Q: What does PET-MAD, on structures that it relaxed and DFT didn't give for WTiB (010) [Cmcm, #63] (remark: on the Ti side of (010), C next to B and Ti, O to Ti)?
A: The CO dissociation barrier from the adsorbed state, with energies and relaxed structures from a machine-learned interatomic potential is 0.49 eV and the transition-state energy for CO dissociation (MLIP energies and geometries) is -3.45 eV.

Task: estimate the PET-MAD, on structures that it relaxed and DFT didn't result for Mo<sub>5</sub>GeB<sub>2</sub> (001) [I4/mcm, #140] (remark: on the Mo side of (001), next to Mo).
Answer: CO dissociation barrier from the adsorbed state, with energies and relaxed structures from a machine-learned interatomic potential 0.61 eV, transition-state energy for CO dissociation (MLIP energies and geometries) -2.06 eV and machine-learned force field (MLFF) energy of side-by-side CO dissociation products at MLFF-optimized geometries -4.19 eV